According to PBEsol, Ba2IrGaN (P4/mmm) has a density of states within about 0.4 eV of the Fermi level of 0.573 states/eV per atom, a shear modulus (Hill average) of 22.87 GPa, a Young's modulus (Hill average) of 61.54 GPa, an elastic constant C11 of 95.61 GPa, an elastic constant C12 of 21.17 GPa and an elastic constant C13 of 32.11 GPa.